First-principles data

transition-state theory on optB88-vdW//r²SCAN+rVV10 run on amorphous SiO₂ with 4.1 OH per 100 Å² of surface, reaction O-H* + Ru(tmm)(CO)3 → O-Ru(CO)3(tmm·H)* (Ru(tmm)(CO)3 = tricarbonyl(trimethylenemethane)ruthenium) at a full inhibitor layer of phenylphosphonic acid (bound by PhPO3H2 + OH* → PC6H6O3* + H2O; 3.4 per nm²), 1.45 nm² cell, gas at 10 Pa (remark: not checked against measurements; a surface atom is drawn up, over an unknown barrier; from a constrained structure, not a true saddle; one patch of a glass that a learned potential made; the final products' energy is unknown; the slab has a lower form; with estimated vibrations) finished: base-10 logarithm of the per-site net rate in s⁻¹ at 150 °C, assuming no competing reactions = -50.5, base-10 logarithm of the per-site net rate in s⁻¹ at 250 °C, assuming no competing reactions = -41.2, base-10 logarithm of the per-site net rate in s⁻¹ at 350 °C, assuming no competing reactions = -34.8
transition-state theory on r²SCAN+rVV10 run on clean molybdenum (110) surface, reaction C8H17S* + H2 → OctSH + H* at a full inhibitor layer of 1-octanethiol (bound by OctSH → C8H17S* + ½ H2; 5.9 per nm²), 1.54 nm² cell, gas at 10 Pa (remark: this method missed its lab check on layers' densities and losses; a higher saddle may lie on the way) finished: base-10 logarithm of the per-site net rate in s⁻¹ at 150 °C, assuming no competing reactions = -26.6, base-10 logarithm of the per-site net rate in s⁻¹ at 250 °C, assuming no competing reactions = -17.5, base-10 logarithm of the per-site net rate in s⁻¹ at 350 °C, assuming no competing reactions = -12.4, base-10 logarithm of the per-site net rate in s⁻¹ at 450 °C, assuming no competing reactions = -9.3
transition-state theory on optB88-vdW//r²SCAN+rVV10 run on amorphous HfO₂ with 6.7 OH per 100 Å² of surface, reaction O-H* + HfCl4 → O-HfCl3* + HCl at a full inhibitor layer of 1-hexyne (bound by BuCCH + OH* → C6H9* + H2O; 5.0 per nm²), less one molecule per cell,, 1.19 nm² cell, gas at 10 Pa (remark: not checked against measurements; from a constrained structure, not a true saddle; one patch of a glass that a learned potential made; the separated products may be too high; the true top may be higher; with estimated vibrations) finished: base-10 logarithm of the per-site net rate in s⁻¹ at 150 °C, assuming no competing reactions = 2.3, base-10 logarithm of the per-site net rate in s⁻¹ at 250 °C, assuming no competing reactions = 1.6, base-10 logarithm of the per-site net rate in s⁻¹ at 350 °C, assuming no competing reactions = 1.2
transition-state theory on rev-vdW-DF2//r²SCAN+rVV10 run on wurtzite CoO(0001) with 5.7 bridging OH per nm² (a model of cobalt's native oxide), reaction O-H* + Ru(EtCp)2 → O-Ru(EtCp)* + EtCpH (Ru(EtCp)2 = bis(ethylcyclopentadienyl)ruthenium) at a full inhibitor layer of 3-hexyne (bound by hexyne + H* → C6H11*; 2.8 per nm²), 1.40 nm² cell, gas at 10 Pa (remark: not checked against measurements; from a constrained structure, not a true saddle; the final products' energy is unknown; this method nearly closes the oxide's gap; with estimated vibrations) finished: base-10 logarithm of the per-site net rate in s⁻¹ at 150 °C, assuming no competing reactions = -75.6, base-10 logarithm of the per-site net rate in s⁻¹ at 250 °C, assuming no competing reactions = -61.3, base-10 logarithm of the per-site net rate in s⁻¹ at 350 °C, assuming no competing reactions = -51.6
transition-state theory on HSE06-D3(BJ)//r²SCAN+rVV10 run on amorphous Al₂O₃ with 7.2 OH per 100 Å² of surface, reaction O-H* + Ru(EtCp)(NC4H4) → O-Ru(NC4H4)* + EtCpH (Ru(EtCp)(NC4H4) = (ethylcyclopentadienyl)(pyrrolyl)ruthenium), 1.11 nm² cell, gas at 10 Pa (remark: r2SCAN+rVV10 missed its lab check on sticking probabilities; a lower path may exist; an upper limit; one patch of a glass that a learned potential made; the slab has a lower form) finished: base-10 logarithm of the per-site net rate in s⁻¹ at 150 °C, assuming no competing reactions = -22.3, base-10 logarithm of the per-site net rate in s⁻¹ at 350 °C, assuming no competing reactions = -11.1, base-10 logarithm of the per-site net rate in s⁻¹ at 450 °C, assuming no competing reactions = -9.2
transition-state theory on HSE06-D3(BJ)//r²SCAN+rVV10 run on Si(100)-(2×1), with one H on each dimer atom, carrying the product of Si-H* + MoO2Cl2 → Si-MoO2Cl* + HCl (with one of its O inserted into a bond of the surface), reaction MoOCl(μ-O)* + H2 → MoHO(μ-O)* + HCl, 1.18 nm² cell, gas at 10 Pa (remark: not checked against measurements; a barrierless path may exist; a lower path may exist; a spin crossing wasn't calculated; a structure isn't fully relaxed; the precursor's own reaction is doubtful) finished: base-10 logarithm of the per-site net rate in s⁻¹ at 150 °C, assuming no competing reactions = -11.1, base-10 logarithm of the per-site net rate in s⁻¹ at 250 °C, assuming no competing reactions = -8.1, base-10 logarithm of the per-site net rate in s⁻¹ at 350 °C, assuming no competing reactions = -6.3, base-10 logarithm of the per-site net rate in s⁻¹ at 450 °C, assuming no competing reactions = -4.9
transition-state theory on optB88-vdW//r²SCAN+rVV10 run on clean ruthenium (0001) surface, reaction RuO4 → RuO3* + O* at a full inhibitor layer of butanoic acid (bound by nPrCOOH → C4H7O2* + ½ H2; 6.3 per nm²), 1.57 nm² cell, gas at 10 Pa (remark: not checked against measurements; from a constrained structure, not a true saddle; the adsorbed precursor is ionized, so this holds only at about one per cell; the inhibitors move aside, over an unknown barrier; the rate leaves out the wait in a deeper state, so may be far too fast; the top may be a constrained point on the way into the layer; with estimated vibrations) finished: base-10 logarithm of the per-site net rate in s⁻¹ at 150 °C, assuming no competing reactions = -21.4, base-10 logarithm of the per-site net rate in s⁻¹ at 250 °C, assuming no competing reactions = -17.2, base-10 logarithm of the per-site net rate in s⁻¹ at 350 °C, assuming no competing reactions = -14.3
transition-state theory on r²SCAN+rVV10 run on clean copper (111) surface, reaction Ru(tmm)(CO)3 → Ru(tmm)(CO)2* + CO* (Ru(tmm)(CO)3 = tricarbonyl(trimethylenemethane)ruthenium) at a full inhibitor layer of butyl(dimethylamino)dimethylsilane (bound by SiMe2(nBu)(NMe2) → SiC8H20N* + ½ H2; 1.3 per nm²), less one molecule per cell,, 1.48 nm² cell, gas at 10 Pa (remark: not checked against measurements; the product can fall back, so it assumes a further step that takes 1 s; with estimated vibrations) finished: base-10 logarithm of the per-site net rate in s⁻¹ at 150 °C, assuming no competing reactions = 4.1, base-10 logarithm of the per-site net rate in s⁻¹ at 250 °C, assuming no competing reactions = 1.9, base-10 logarithm of the per-site net rate in s⁻¹ at 350 °C, assuming no competing reactions = -0.5
transition-state theory on rev-vdW-DF2//r²SCAN+rVV10 run on clean TiN (100) facet, reaction C2H5S2* → C2H4 + HS* + S* at a full inhibitor layer of 1,2-ethanedithiol (bound by ethanedithiol → C2H5S2* + ½ H2; 3.4 per nm²), 1.78 nm² cell (remark: r2SCAN+rVV10 missed its lab check on layers' densities and losses; a structure isn't fully relaxed; faster ways of decomposing weren't searched; other bonds change too; the product can fall back, so it assumes a further step that takes 1 s; the products may lie far above their lowest places; the reference surface relaxed to a lower form; with estimated vibrations) finished: base-10 logarithm of the per-site net rate in s⁻¹ at 150 °C, assuming no competing reactions = -4.5, base-10 logarithm of the per-site net rate in s⁻¹ at 250 °C, assuming no competing reactions = -2.9, base-10 logarithm of the per-site net rate in s⁻¹ at 350 °C, assuming no competing reactions = -2.2, base-10 logarithm of the per-site net rate in s⁻¹ at 450 °C, assuming no competing reactions = -1.8
transition-state theory on optB88-vdW//r²SCAN+rVV10 run on clean tungsten (110) surface, reaction [C3H2N2]H* + HfCl4 → [C3H2N2]HfCl3* + HCl at a full inhibitor layer of imidazole (bound by imidazole → C3H3N2* + ½ H2; 6.1 per nm²), 1.48 nm² cell, gas at 10 Pa (remark: not checked against measurements; with estimated vibrations) finished: base-10 logarithm of the per-site net rate in s⁻¹ at 150 °C, assuming no competing reactions = -15.6, base-10 logarithm of the per-site net rate in s⁻¹ at 250 °C, assuming no competing reactions = -12.9, base-10 logarithm of the per-site net rate in s⁻¹ at 350 °C, assuming no competing reactions = -11.0
transition-state theory on optB88-vdW//r²SCAN+rVV10 run on β-Si3N4(0001) with 6.0 OH and 6.0 NH per nm², reaction O-[C4H12NSi]* + MoCl5 → O-MoCl4* + [C4H12NSi]Cl at a full inhibitor layer of bis(dimethylamino)dimethylsilane (bound by SiMe2(NMe2)2 + H* → SiC4H12N* + C2H7N; 2.0 per nm²), 1.50 nm² cell, gas at 10 Pa (remark: not checked against measurements; an unconfirmed saddle; the separated products may be too high; the slab has a lower form; with estimated vibrations) finished: base-10 logarithm of the per-site net rate in s⁻¹ at 250 °C, assuming no competing reactions = -28.7, base-10 logarithm of the per-site net rate in s⁻¹ at 400 °C, assuming no competing reactions = -22.5, base-10 logarithm of the per-site net rate in s⁻¹ at 550 °C, assuming no competing reactions = -18.5
transition-state theory on r²SCAN+rVV10 run on clean platinum (111) surface, reaction [C2H3O2]* + Hf(NMe2)4 → NMe2* + [C2H3O2]Hf(NMe2)3* (Hf(NMe2)4 = tetrakis(dimethylamido)hafnium) at a full inhibitor layer of acetic acid (bound by AcOH → C2H3O2* + ½ H2; 7.2 per nm²), less one molecule per cell,, 1.67 nm² cell, gas at 10 Pa (remark: not checked against measurements; from a constrained structure, not a true saddle; the final products' energy is unknown; with estimated vibrations) finished: base-10 logarithm of the per-site net rate in s⁻¹ at 150 °C, assuming no competing reactions = -30.4, base-10 logarithm of the per-site net rate in s⁻¹ at 250 °C, assuming no competing reactions = -25.8, base-10 logarithm of the per-site net rate in s⁻¹ at 350 °C, assuming no competing reactions = -22.6
transition-state theory on optB88-vdW//r²SCAN+rVV10 run on clean cobalt (0001) surface, reaction C4H7O* + H2 → butanal + H* at a full inhibitor layer of butanal (bound by butanal → C4H7O* + ½ H2; 6.1 per nm²), 1.47 nm² cell, gas at 10 Pa (remark: r2SCAN+rVV10 missed its lab check on layers' densities and losses; a higher saddle may lie on the way; an upper limit; the reference surface relaxed to a lower form; the surface rearranged as it relaxed) finished: base-10 logarithm of the per-site net rate in s⁻¹ at 150 °C, assuming no competing reactions = -0.2, base-10 logarithm of the per-site net rate in s⁻¹ at 250 °C, assuming no competing reactions = 0.3, base-10 logarithm of the per-site net rate in s⁻¹ at 350 °C, assuming no competing reactions = 0.6, base-10 logarithm of the per-site net rate in s⁻¹ at 450 °C, assuming no competing reactions = 0.8
transition-state theory on rev-vdW-DF2//r²SCAN+rVV10 run on bare c-TaN(100) (distorted), reaction MoO2Cl2 → MoOCl2* + O* at a full inhibitor layer of pyridine (bound by pyridine → C5H4N* + ½ H2; 5.2 per nm²), 1.54 nm² cell, gas at 10 Pa (remark: not checked against measurements; the adsorbed precursor is ionized, so this holds only at about one per cell; the ideal slab's distortion is peculiar to this cell; the product can fall back, so it assumes a further step that takes 1 s; the reference layer relaxed to a lower form; with estimated vibrations) finished: base-10 logarithm of the per-site net rate in s⁻¹ at 250 °C, assuming no competing reactions = -12.0, base-10 logarithm of the per-site net rate in s⁻¹ at 400 °C, assuming no competing reactions = -11.8, base-10 logarithm of the per-site net rate in s⁻¹ at 550 °C, assuming no competing reactions = -12.4
transition-state theory on optB88-vdW//r²SCAN+rVV10 run on amorphous MoO₃ with 4.1 OH/nm² (model of the native oxide on Mo), reaction O-H* + HfCl4 → O-HfCl3* + HCl at a full inhibitor layer of pyridine (bound by pyridine → C5H4N* + H*; 2.0 per nm²), 1.46 nm² cell, gas at 10 Pa (remark: not checked against measurements; a structure isn't fully relaxed; from a constrained structure, not a true saddle; its electronic state is in doubt; one patch of a glass that a learned potential made; with estimated vibrations) finished: base-10 logarithm of the per-site net rate in s⁻¹ at 150 °C, assuming no competing reactions = 4.0